crystal, symmetry, theory, remark, ΔE_f [eV/atom]
Pt6AuMn, Fm-3m, DFT (r2SCAN), not the ground state, -0.21